DFT results

Task: estimate the r2SCAN+U result for Na2CdUCl8 [P2/m].
Answer: chlorine 3p band centre (filled states only, valence band top at zero) -2.18 eV

Task: estimate the r2SCAN+U+rVV10 result for Br6CdTlV [C2].
Answer: vanadium 3d band centre (filled states only, valence band top at zero) -1.72 eV, electron occupation of the 4p subshell per bromine atom 5.5 and bromine 4p band centre (filled states only, valence band top at zero) -1.94 eV

Task: estimate the r2SCAN+rVV10 result for cubic perovskite cesium lead iodide.
Answer: iodine 5p band centre (filled states only, valence band top at zero) -2.00 eV

Task: estimate the r2SCAN+rVV10 result for As$_{12}$Sn$_3$Sr$_{14}$ [R3, no. 146].
Answer: arsenic 4p band centre (filled states only, valence band top at zero) -1.44 eV

Q: What does r2SCAN+rVV10 give for GaRb$_3$Se$_3$ [C2/m, no. 12]?
A: The selenium 4p band centre (filled states only, valence band top at zero) is -1.03 eV.

Q: What does r2SCAN+rVV10 give for KSr2AcS4 [P2/m]?
A: The sulfur 3p band centre (filled states only, valence band top at zero) is -1.27 eV.

Q: What does r2SCAN+rVV10 give for As$_4$Ba$_4$Ge [P4$_2$/nmc, no. 137]?
A: The arsenic 4s band centre (filled states only, valence band top at zero) is -9.57 eV, the electron occupation of the 4p subshell per arsenic atom is 4.5 and the arsenic 4p band centre (filled states only, valence band top at zero) is -1.42 eV.

Task: estimate the r2SCAN+rVV10 result for Br$_6$S$_2$Sn$_5$ [C2/m, no. 12].
Answer: bromine 4p band centre (filled states only, valence band top at zero) -2.52 eV

Q: What does r2SCAN+rVV10 give for Br$_3$HSn [P2$_1$/c, no. 14]?
A: The bromine 4p band centre (filled states only, valence band top at zero) is -2.14 eV.

Task: estimate the r2SCAN+rVV10 result for AgBr$_6$Rb$_2$Tl [P2$_1$/c, no. 14].
Answer: silver 4d band centre (filled states only, valence band top at zero) -2.64 eV, electron occupation of the 4p subshell per bromine atom 5.5 and bromine 4p band centre (filled states only, valence band top at zero) -1.92 eV

Task: estimate the r2SCAN+rVV10 result for ordered Rb$_{0.5}$Li$_{0.5}$SbSe$_2$ [Cmcm, no. 63].
Answer: selenium 4p band centre (filled states only, valence band top at zero) -2.53 eV

Task: estimate the r2SCAN+rVV10 result for Hg$_2$Se$_4$Sn [I$\bar{4}$, no. 82].
Answer: selenium 4p band centre (filled states only, valence band top at zero) -2.35 eV

Task: estimate the r2SCAN+rVV10 result for La3ZnGaSe7 [P63].
Answer: gallium 4s band centre (filled states only, valence band top at zero) -7.21 eV, electron occupation of the 4p subshell per gallium atom 1.8, electron occupation of the 4p subshell per selenium atom 4.7 and selenium 4p band centre (filled states only, valence band top at zero) -2.14 eV

Q: What does r²SCAN give for Cu$_6$GeSe$_8$W [P6$_3$mc, no. 186]?
A: The tungsten 5d band centre (filled states only, valence band top at zero) is -3.97 eV, the electron occupation of the 4p subshell per selenium atom is 4.6 and the selenium 4p band centre (filled states only, valence band top at zero) is -3.76 eV.

Q: What does r2SCAN+rVV10 give for As$_3$Ca$_3$In [Pnma, no. 62]?
A: The arsenic 4p band centre (filled states only, valence band top at zero) is -1.88 eV.

Q: What does r2SCAN+rVV10 give for HgPSSe$_2$ [P$\bar{1}$, no. 2]?
A: The sulfur 3p band centre (filled states only, valence band top at zero) is -2.42 eV.